r2SCAN+rVV10//PBE0-D3(BJ) gives the gas-phase reaction cyclo[C(CH2CH3)(SiCl3)CHCHCHCH] → cyclo[C(SiCl3)CHCHCHCH] + C2H5 a 298 K enthalpy of reaction of 259.9 kJ mol⁻¹.